Simulation summary

With DFT (r2SCAN), we obtain for an isolated Ni solute atom in CGaTa$_{3}$ in Cmcm, #63 a ΔH$_{sol}$(Ni on Ga site) of 0.30 eV, a ΔH$_{sol}$(Ni on Ga site) at saturation of 0.99 eV and a relaxation volume of Ni on the Ga site of -2.6 Å3.